{"compound": "Nb at an Ru site in a-Ru50Ti50", "system": "averaged over sites", "method": "r²SCAN", "remark": "this method missed its lab check; a learned potential made the glass; only 2 sites gave a value; sites were chosen for an easy hop of the host's atom", "activation energy of the vacancy hop relative to that of Ru itself (difference in barriers minus vacancy binding) [eV]": 0.04}
{"compound": "a-Ga2O3", "system": "Ga atom (bonded to 5 O; 3.28 Å from the defect) at an O vacancy holding one H (charge -1; as H on metal; the missing O was bonded to 3 Ga; nearest metals Ga at 1.7 Å, Ga at 1.7 Å, Ga at 2.0 Å, Ga at 3.3 Å and Ga at 3.3 Å)", "method": "HSE06 on r2SCAN geometries", "remark": "such values missed their lab check; a learned potential made the glass; metals trap two of the electrons", "⁷¹Ga NMR quadrupolar coupling parameter C_Q [MHz]": -14.0}
{"compound": "gaseous HfCl3(NCO)", "system": "name: trichloro(isocyanato)hafnium", "method": "binary-encounter-Bethe (BEB) theory on G0W0 levels//ωB97X-D3(BJ)", "remark": "not checked against measurements", "maximum total ionisation cross section by electron impact [Å²]": 18.1, "incident electron energy at maximum ionization cross section [eV]": 76}
{"compound": "amorphous In-Zn mixed oxide with a molar In-to-Zn ratio of 1:3", "system": "O atom (neighbours Zn at 2.05 Å (which has 5 O), In at 2.13 Å (6 O), In at 2.14 Å (6 O), In at 2.28 Å (6 O); 2.55 Å from the defect) at an O vacancy holding one H (charge -1; as H on metal; the missing O was bonded to 1 In and 3 Zn; nearest metals Zn at 1.3 Å, In at 2.0 Å, Zn at 2.1 Å, Zn at 2.3 Å and Zn at 3.1 Å)", "method": "LAK ΔSCF on r2SCAN geometries", "remark": "not checked against measurements; a learned potential made the glass; it may ionize in a larger cell; metals trap two of the electrons, and in HSE06 such forms are almost never as stable as charge +1; without the cell's charged background, about 0.2 eV higher per unit of positive charge", "O 1s BE shift vs. mean O BE of the defect-free film [eV]": -0.59}
{"compound": "clean Si0.5Ge0.5(001)-2×1, strained to the lattice of Si (−2.0%)", "system": "reaction BH3(g) → BH2* + H* (dissociative adsorption; BH2 goes to the Ge atom and H to the Si atom) at the two atoms of one dimer (bare Si and bare Ge), 2.36 nm² cell", "method": "RPBE//r2SCAN+rVV10", "remark": "r2SCAN+rVV10 missed its lab check on barriers; one random arrangement of the alloy", "activation energy with respect to the adsorbed reactant [eV]": 0.14, "TS energy vs. separated reactants [eV]": -1.04}
{"compound": "Zn at the Σ5 (001) twist grain boundary in fcc Rh", "system": "1.38 solute atoms per nm²", "method": "RPBE", "remark": "the same calculation in r2SCAN missed its lab check", "E_seg at the most stable site (reference: most stable site in bulk Rh, negative = bound) [eV]": -0.21}
{"compound": "N3 Nb4", "space_group": "I4/mmm", "system": "silicon impurity atoms dissolved, Δμ_i ≤ 0 and vacancy E_f ≥ 0 as the only bounds on the rich limits, no limits from other compounds", "method": "optB86b-vdW on r2SCAN geometries", "remark": "the same calculation in r2SCAN missed its lab check", "equilibrium activation energy for diffusion by the Nb vacancy mechanism, relative to its most stable site (Nb-rich limit) [eV]": 5.43, "N-rich equilibrium activation enthalpy of diffusion via V_Nb, with its most stable site as the zero of energy [eV]": 3.20}
{"compound": "shorted capacitor of tetragonal (P42/nmc) Hf0.5Zr0.5O2 (100) between O-ended IrO2(100) electrodes", "system": "8 cation planes thick, ordered alloy, clamped to the polar phase's lattice, pseudocubic indices, fourfold axis in the plane along the polar phase's long axis, rutile IrO2 strained to fit the film, abrupt single-domain model", "method": "PBEsol on r2SCAN+rVV10 geometries", "remark": "the same calculation in HSE06 missed its lab check; an electrode reconstructed", "mean electron SBH of the two contacts [eV]": 2.21, "mean Schottky barrier for holes at the two interfaces [eV]": 1.92}
{"compound": "interstitial O near SiO2-covered polar faces of Al0.25Ga0.75N", "system": "5.1 Å into the Al0.25Ga0.75N from interface 2, the N face, (000-1), of Al0.25Ga0.75N against SiO2, bonded to 2 Al + 2 Ga at charge +2, bonded to 3 Al at charge -2", "method": "HSE", "remark": "one site in one model; a metastable level; this method missed its lab check; includes rebonding", "vertical CTL from q = -1 to q = 0 with respect to the Al0.25Ga0.75N VBM [eV]": 0.54, "E_rel (q: -1 → 0, after the vertical transition) [eV]": 2.72, "configuration coordinate displacement ΔQ for the 0/-1 transition [amu^½ Å]": 14.7}
{"compound": "beryllium telluride", "space_group": "F-43m", "system": "shear plane (111), shear direction [1-10], remaining stresses zero", "method": "GGA-PBEsol", "true shear stress at a shear strain of 1.4% [GPa]": 0.48, "true shear stress at a shear strain of 3.5% [GPa]": 1.20, "true shear stress at a shear strain of 7% [GPa]": 2.34, "true shear stress at a shear strain of 10.5% [GPa]": 3.39, "true shear stress at a shear strain of 14% [GPa]": 4.32, "true shear stress at a shear strain of 17.5% [GPa]": 5.11}
{"compound": "Pd2Si", "space_group": "P-62m", "system": "Zr on Pd's site, the lowest of the inequivalent sites, rich limits set by the pure elements or spontaneous vacancies, ignoring other compounds", "method": "r²SCAN", "remark": "not checked against measurements; the whole cell distorts, so it may depend on the cell's size", "solution energy of Zr under Pd-rich conditions, relative to bulk Zr [eV]": -0.31, "solution energy of Zr under Si-rich conditions, relative to bulk Zr [eV]": -1.35}
{"compound": "zinc-blende InP", "space_group": "F-43m", "system": "In on P's site, charge -1, spin 1/2, about Cs symmetry, nucleus: In with 3 P at 2.56 to 2.61 Å and 1 In at 2.65 Å, 2.65 Å from the atom with the most spin, mean of 2 alike", "method": "HSE", "remark": "the isotropic part lacks core polarization", "smallest-magnitude principal value of the ¹¹⁵In hyperfine tensor [MHz]": 113, "intermediate-magnitude principal value of the ¹¹⁵In hyperfine tensor [MHz]": 121, "¹¹⁵In HFC tensor principal value of greatest magnitude [MHz]": 171}
{"compound": "surface dissociation step CH3CNCH2* + * → CH3CNCH* + H* on Co/Si-terminated CoSi2(110)", "method": "optB88-vdW//rev-vdW-DF2", "remark": "not checked against measurements", "Δ_rE for separately adsorbed species [eV]": 0.43}
{"compound": "amorphous In-Zn mixed oxide with a molar In-to-Zn ratio of 1:5", "system": "In atom (bonded to 5 O; 3.79 Å from the defect) at interstitial H (charge -1; as a hydroxyl; nearest metals Zn at 2.4 Å, Zn at 2.6 Å, Zn at 2.7 Å, Zn at 2.9 Å and Zn at 3.0 Å)", "method": "r²SCAN", "remark": "such values missed their lab check, which had only other elements; a learned potential made the glass; it may ionize in a larger cell; metals trap two of the electrons, and in HSE06 such forms are almost never as stable as charge +1", "quadrupole coupling constant C_Q of ¹¹⁵In [MHz]": 254, "electric field gradient asymmetry parameter": 0.52}
{"compound": "GaN(10-10), with one NH2 on each top Ga and one H on each top N", "system": "etch step *Ga + *NH2 + HCl(g) + H2O(g) → *Ga-Cl + H2O(g) + NH3(g) (HCl turning NH2 into NH3, with H2O as the proton's relay), 0.99 nm² cell", "method": "r2SCAN+rVV10", "zero-point correction ΔE_ZPE to the adsorption energy of the co-adsorbed reactant pair [eV]": 0.10, "ZPE(separated products) − ZPE(separated reactants) [eV]": 0.07}
{"compound": "the aqueous cleavage of the Y-O bond of Y(OH)2(H2O)-OY(OH)2(H2O) (a cluster model of Y2O3) by HCl", "system": "3 further explicit waters, etchant at 1 mol/L, its parts already together, a path on which the metal first binds the new group", "method": "ωB97M-V/SMD//B3LYP-D4", "remark": "this method missed its lab check; the metal has fewer neighbors than in many solids, so may react far more easily than its film; the metal may hold too few waters; ωB97M-V's barriers on metals are below measured ones; forms with a further bridge, which can be much lower, were left out", "gas-phase electronic energy term in the Gibbs free energy barrier ΔG‡ at 25 °C [kJ/mol]": 55.1, "implicit solvation contribution to the free energy barrier at 25 °C [kJ/mol]": -10.5, "ΔZPE‡ at 25 °C [kJ/mol]": -0.3, "ΔH_therm contribution to ΔG‡(25 °C) [kJ/mol]": -8.4, "-TΔS term in the Gibbs free energy barrier at 25 °C [kJ/mol]": 19.0}
{"compound": "Te at the Σ3 (111)[1-10] symmetric tilt grain boundary in fcc Cu", "system": "one solute atom per 0.66 nm²", "method": "GGA-PBEsol", "remark": "only its sign in r2SCAN was checked against measurements", "change in ideal work of separation per segregant atom, Rice-Wang thermodynamic model, segregant remaining at its as-fractured site (negative if embrittling) [eV]": -2.38}
{"compound": "amorphous HfO2 with a surface OH concentration of 6.7 per nm²", "system": "reaction O-Hf(C5H5)(NMe2)2* + H2O → O-Hf(C5H5)(NMe2)(OH)* + HNMe2 (co-reactant's ligand exchange; following O-H* + HfCp(NMe2)3 → O-Hf(C5H5)(NMe2)2* + HNMe2; the grafted Hf is bonded to one O and one OH of the surface), 1.19 nm² supercell", "method": "transition-state theory on RPBE//r2SCAN+rVV10", "remark": "r2SCAN+rVV10 missed its lab check on barriers; a higher saddle may lie on the way; one patch of a glass that a learned potential made; the barrier may be largely the molecule's release from another site", "log10 of the reaction rate per free site in s⁻¹ from the gas at 1 Torr and 100 °C": -0.5, "log10 of the reaction rate per free site in s⁻¹ from the gas at 1 Torr and 200 °C": 0.1, "log10 of the reaction rate per free site in s⁻¹ from the gas at 1 Torr and 300 °C": 0.5, "log10 of the reaction rate per free site in s⁻¹ from the gas at 1 Torr and 400 °C": 0.8, "base-10 logarithm of the rate constant (s⁻¹) at 100 °C, with the adsorbed state as the initial state": 7.2, "base-10 logarithm of the rate constant (s⁻¹) at 200 °C, with the adsorbed state as the initial state": 8.3}
{"compound": "P on Si's site with added H near the interface of pseudomorphic Si0.5Ge0.5 on Si(001)", "system": "3.4 Å into the Si from interface 1", "method": "HISS", "remark": "one site in one model; the passivant doesn't stay bonded at the defect; not checked against measurements", "binding energy relative to an isolated H atom (positive if bound) with the Fermi level at the valence band maximum of Si0.5Ge0.5 [eV]": 0.69}
{"compound": "protonolysis reaction TaHCl4(g) + H2(g) → TaH2Cl3(g) + HCl(g)", "method": "ωB97M-V//ωB97X-D3(BJ)", "remark": "this method missed its lab check on transition metals' reaction enthalpies", "enthalpy change from reactants to products at 298 K [kJ/mol]": 129.4, "reaction free energy ΔG at 100 °C and 1 bar [kJ/mol]": 119.2, "reaction free energy ΔG at 200 °C and 1 bar [kJ/mol]": 116.7, "reaction free energy ΔG at 300 °C and 1 bar [kJ/mol]": 114.4, "reaction free energy ΔG at 400 °C and 1 bar [kJ/mol]": 112.3}
{"compound": "fluorinated wurtzite ZnO(10-10) with 11.9 F per nm²", "system": "O atom (bonded to H and C; donating an H bond to F) of intact adsorbed HCOOH, adsorbate coverage of 0.75 per nm²", "method": "PBEsol ΔSCF on r2SCAN+rVV10 geometries", "remark": "its lab check passed, but had no case like this; the surface is metastable, as it has a lower form; at best metastable, as a reacted form is lower", "BE(O 1s) relative to E_vac of the surface prior to adsorption (single-line experimental calibration) [eV]": 540.29, "XPS chemical shift of O 1s from the substrate component [eV]": 3.10}
{"compound": "rutile (titanium dioxide)", "system": "Ir dopant on a Ti site (IrTi), spin-polarized, total moment 3 μB at charge state +2 and 2 μB at charge state +1", "method": "DD-r2SCAN + one-dimensional multiphonon theory with HSE06 coupling", "remark": "depends on the cell's size; the host also self-traps holes; from an extrapolated curve; other routes probably dominate; such values missed their lab check badly, and real capture can be far faster", "direct multiphonon-emission cross section for valence-band hole capture at 300 K, q = +1 [cm²]": 2.4e-19}
{"compound": "h-boron nitride", "space_group": "P6_3/mmc", "system": "Be dopant on a B site adjacent to a N-on-B antisite defect (BeB–NB), at the measured lattice, charge 0, spin 1/2, about Cs symmetry, nucleus: N with 3 B at 1.43 to 1.44 Å, 2.89 Å from the atom with the most spin", "method": "HSE", "remark": "the sign means little, as η is near 1", "C_Q(¹⁴N) [MHz]": -0.20, "asymmetry parameter η": 0.95}
{"compound": "gallium antimonide", "space_group": "F-43m", "system": "Ga recoil, struck atom bonded to 4 Sb, 15.7 eV transferred, single event, 144 atoms per cell, 0 K, initial momentum along [-1 -0.72 0.65], 11° off the direction to a bonded atom, Sb lying 2.6 Å downrange at a lateral offset of 0.5 Å", "method": "r2SCAN molecular dynamics", "remark": "the pseudopotentials are a few % off in the closest collision", "kinetic energy of the primary knock-on atom at 57.52 fs [eV]": 0.93, "kinetic energy of the primary knock-on atom at 88.48 fs [eV]": 0.93, "kinetic energy of the primary knock-on atom at 134.47 fs [eV]": 0.54, "kinetic energy of the primary knock-on atom at 194.47 fs [eV]": 0.80, "kinetic energy of the primary knock-on atom at 292.17 fs [eV]": 1.12, "kinetic energy of the primary knock-on atom at 435.47 fs [eV]": 1.13}
{"compound": "dissociation of adsorbed SiBrN(CH3)2 to adsorbed N(CH3)2 and SiBr on Si-terminated HfSi(210) (lattice constants b < c < a)", "method": "r2SCAN+rVV10//rev-vdW-DF2", "remark": "the same calculation in rev-vdW-DF2 missed its lab check", "activation barrier relative to the adsorbed reactant [eV]": 1.04}
{"compound": "gallium arsenide", "system": "Zr dopant on a Ga site (ZrGa), charge 0, spin 1/2, about D2 symmetry, nucleus: Zr with 4 As at 2.61 Å, part of the defect and with the most spin", "method": "DD-PBE0 on HSE06 geometries", "remark": "hardly checked against measurements for such a metal; much of the isotropic part may be the PAW potential's error; the isotropic part is numerically unsure by about 3 MHz; the orbital term is left out, and may be large; the isotropic part lacks core polarization", "isotropic hyperfine parameter a for zirconium-91 [MHz]": 55.4}
{"compound": "hydrogen interstitial close to the amorphous HfO2/amorphous In2O3 interface", "system": "amorphous In2O3 layer, 4.9 Å away from interface 1, bonded to 1 oxygen when the charge is +1 and to 1 indium when it is -1", "method": "HSE", "remark": "one site in one model; one charge is only metastable; this method missed its lab check", "+1/-1 trap level above the valence band edge of amorphous In2O3 [eV]": 3.89, "E_CBM(a-In2O3) − ε(+1/-1) [eV]": -1.86, "+1/-1 trap level above the valence band edge of amorphous HfO2 [eV]": 4.11, "E_CBM(a-HfO2) − ε(+1/-1) [eV]": 1.44}
{"compound": "(2×1) reconstruction of clean Si(001)", "system": "band of the Si-C stretch of CH3 bonded to Si (one mode per cell) at the reacting site after the step SiH3CH3(g) → SiH2CH3* + H* (at the two atoms of one dimer (bare Si and bare Si)), 2.4 nm² surface cell", "method": "r2SCAN+rVV10", "remark": "the product may have lower forms", "band position (harmonic approximation) [cm^-1]": 709, "harmonic wavenumber with deuterium substituted for hydrogen [cm^-1]": 630}
{"compound": "amorphous In-Ga-Zn-O (In:Ga:Zn = 1:2:1)", "system": "O atom (bonded to 2 Ga and 1 Zn; 2.90 Å from the defect) at an O vacancy holding one H (charge -1; as H on metal; the missing O was bonded to 1 In, 1 Ga and 1 Zn; nearest metals Zn at 1.7 Å, Ga at 1.9 Å, In at 2.6 Å, Ga at 3.0 Å and Ga at 3.4 Å)", "method": "LAK on r2SCAN geometries", "remark": "such values missed their lab check; a learned potential made the glass; it may ionize in a larger cell; metals trap two of the electrons, and in HSE06 such forms are almost never as stable as charge +1", "¹⁷O quadrupole coupling C_Q (eQV_zz/h) [MHz]": 4.88}
{"compound": "rutile tin dioxide", "system": "Ga dopant on a Sn site adjacent to a Sb dopant on a Sn site (GaSn–SbSn), charge +1, spin 1/2, about Cs symmetry, nucleus: Sn with 6 O at 2.05 to 2.09 Å, 4.72 Å from the atom with the most spin, mean of 2 alike", "method": "PBEsol on HSE06 geometries", "remark": "the isotropic part lacks core polarization", "¹¹⁹Sn isotropic hyperfine parameter [MHz]": 35.0, "¹¹⁹Sn dipolar hyperfine coupling T (A∥ = a_iso + 2T) [MHz]": -0.14}
{"compound": "amorphous In-Ga-Zn oxide (In:Ga:Zn = 2:1:3)", "system": "In atom (with a share of the trapped electrons; neighbours O at 2.09, 2.13, 2.30 and 2.39 Å; nearest metal Zn at 2.49 Å; 4.04 Å from the defect) at interstitial H (charge -1; as a hydroxyl; nearest metals In at 2.3 Å, In at 2.5 Å, Zn at 2.5 Å, Zn at 2.6 Å and Zn at 2.7 Å)", "method": "r²SCAN", "remark": "a learned potential made the glass; metals trap two of the electrons, and in HSE06 such forms are almost never as stable as charge +1", "gain ΔN_s in sphere-integrated s-state occupation, referenced to the same atom in the defect-free system": 0.14}
{"compound": "baddeleyite (zirconia)", "system": "Cu dopant on a Zr site (CuZr)", "method": "r2SCAN with HSE06 band edges", "remark": "a further charge may be stable; this method missed its lab check", "highest thermodynamically stable charge state [e]": 2}